Calculated properties

Q: What does DFT (PBE) give for trigonal CdTaSb2 in P3m1, trigonal?
A: The density of states within about 0.2 eV of the Fermi level is 0.880 states/eV per atom and the mean Fermi velocity is 1.663 10⁵ m/s.

Q: What does DFT (PBE) give for VTiSi2 in Pmmm?
A: The density of states within about 0.2 eV of the Fermi level is 0.709 states/eV per atom.

Task: estimate the DFT-LDA result for monoclinic WReSnSe6 in Cm, monoclinic (under biaxial strain of +2% in the (001) plane).
Answer: density of states within about 0.2 eV of the Fermi level 0.361 states/eV per atom

Q: What does DFT (PBEsol) give for monoclinic Hf2TiCrN4 in P2/m, monoclinic (under biaxial strain of +3% in the (100) plane)?
A: The density of states within about 0.2 eV of the Fermi level is 0.490 states/eV per atom, the spin polarisation near the Fermi level is 2.57 % and the largest spin moment on one atom is 1.701 μB.

Q: What does revPBE give for rhombohedral TiInO3 in R3c, rhombohedral?
A: The density of states within about 0.2 eV of the Fermi level is 0.576 states/eV per atom.

Q: What does PW91 give for elemental bismuth-I (pressure: 1.5 GPa) (remark: doubtful)?
A: The density of states within about 0.2 eV of the Fermi level is 0.063 states/eV per atom.

Task: estimate the DFT (PBEsol) result for In4PAsSb2 in Cm (+3% biaxial strain in the (001) plane, other dimensions held) (remark: doubtful).
Answer: density of states within about 0.2 eV of the Fermi level 0.048 states/eV per atom

Q: What does DFT (PBEsol) give for hexagonal LiGaGe in P63mc, hexagonal (under biaxial strain of -1% in the (0001) plane) (remark: doubtful)?
A: The density of states within about 0.2 eV of the Fermi level is 0.071 states/eV per atom.

Task: estimate the r2SCAN meta-GGA result for rhombohedral ZrTiNb2N4 in R3m, rhombohedral.
Answer: density of states within about 0.2 eV of the Fermi level 0.389 states/eV per atom

Q: What does WC give for trigonal MnFe2Co in P3m1, trigonal?
A: The density of states within about 0.2 eV of the Fermi level is 1.316 states/eV per atom and the mean Fermi velocity is 2.803 10⁵ m/s.

Task: estimate the DFT (PBE) result for orthorhombic Ni4ZnO5 in Immm, orthorhombic (remark: doubtful).
Answer: density of states within about 0.2 eV of the Fermi level 0.309 states/eV per atom and spin polarisation near the Fermi level 8.13 %

Q: What does DFT (PBE) give for cubic LiPtCdGa in F-43m, cubic?
A: The density of states within about 0.2 eV of the Fermi level is 0.304 states/eV per atom and the mean Fermi velocity is 10.58 10⁵ m/s.

Q: What does DFT (PBEsol) give for HfTiNbN3 in I4mm?
A: The density of states within about 0.2 eV of the Fermi level is 0.367 states/eV per atom.

Q: What does DFT (PBEsol) give for monoclinic PtIrNi2Si4 in Pm, monoclinic?
A: The density of states within about 0.2 eV of the Fermi level is 0.287 states/eV per atom.

Task: estimate the DFT (PBEsol) result for monoclinic NiPd3Ge4 in Pm, monoclinic.
Answer: density of states within about 0.2 eV of the Fermi level 0.284 states/eV per atom

Task: estimate the r²SCAN+SOC result for Si5CGe4 in R3m (+1% biaxial strain in the (0001) plane).
Answer: density of states within about 0.2 eV of the Fermi level 0.058 states/eV per atom